Simulation summary

With r2SCAN, we obtain for F7GeIn in P-1 a density of 4.76 g/cm³ and a cohesive energy of 4.07 eV/atom.

With r2SCAN, we obtain for As2C5Hf4Ti4 in Pmma a density of 9.00 g/cm³, an energy above competing phases of 84 meV/atom, a cohesive energy of 6.87 eV/atom and a states at Fermi level of 0.36 per eV per atom.

Calculations on HgBe7Te8 in Pm with r²SCAN+rVV10 yield a density of 5.58 g/cm³, an energy above competing phases of 42 meV/atom and a cohesive energy of 3.37 eV/atom.

With r²SCAN+U, we obtain for NiO5Ti2 in Cmcm a density of 4.29 g/cm³ and an energy above competing phases of 34 meV/atom.

With r2SCAN, we obtain for Ba4Cu5Nd2O14Ta in P4/mmm a density of 7.01 g/cm³, an energy above competing phases of -5 meV/atom and a states at Fermi level of 0.11 per eV per atom.

Calculations on B2C2Gd in P4/mbm with r2SCAN yield a density of 6.44 g/cm³, an energy above competing phases of -68 meV/atom, a cohesive energy of 6.84 eV/atom and a states at Fermi level of 0.18 per eV per atom.

Calculations on Al7As7Ga6MoSb6Se in P1 with r²SCAN+rVV10 yield a density of 4.72 g/cm³, an energy above competing phases of 188 meV/atom and a cohesive energy of 3.51 eV/atom.

With r²SCAN+rVV10, we obtain for ordered LiMg0.5Zn0.5P in I-42d a density of 2.76 g/cm³, an energy above competing phases of 17 meV/atom and a cohesive energy of 3.06 eV/atom.

With r²SCAN+rVV10, we obtain for ordered Mg0.5Zn0.5PSe3 in P21 a density of 4.43 g/cm³, an energy above competing phases of 2 meV/atom and a cohesive energy of 3.23 eV/atom.

Calculations on Ti7Si3N9 in P3m1 with r2SCAN yield a density of 4.58 g/cm³, an energy above competing phases of 91 meV/atom, a cohesive energy of 6.31 eV/atom and a states at Fermi level of 0.33 per eV per atom.

With r2SCAN, we obtain for ordered Hf0.5Zr0.5O2 in P-4m2 a density of 8.25 g/cm³, an energy above competing phases of 38 meV/atom and a cohesive energy of 7.64 eV/atom.

With r2SCAN, we obtain for FeCoSi2 in P21/m a density of 6.07 g/cm³, an energy above competing phases of 105 meV/atom, a cohesive energy of 4.97 eV/atom and a states at Fermi level of 0.30 per eV per atom.